[r2SCAN+rVV10] amorphous SiO2 with 4.1 OH per 100 Å² of surface, inhibitor layer of 2,2,6,6-tetramethyl-3,5-heptanedione (enol) (bound by Hthd + OH* → C11H19O2* + H2O), 1.45 nm² supercell, coverage of 0.7 molecules/nm² (remark: one patch of a glass that a learned potential made; the slab has a lower form): highest occupied level of the slab relative to vacuum = -6.54 eV, E_LUMO of the slab relative to E_vac = -2.77 eV
[r2SCAN+rVV10] H/Si(110) at a coverage of one H on every top-layer Si atom, etch step (*Si)(*SiH)SiH2 + H(g) → (*Si)SiH3 + *SiH• (H• breaking the Si-Si chain bond; once the site has reacted with 1 H2), simulation box with 1.25 nm² in-plane area (remark: its k-points omit Γ, so the gap may be too wide): vacuum-referenced highest occupied eigenvalue of the slab prior to the step = -5.32 eV, vacuum-referenced lowest unoccupied eigenvalue of the slab prior to the step = -3.25 eV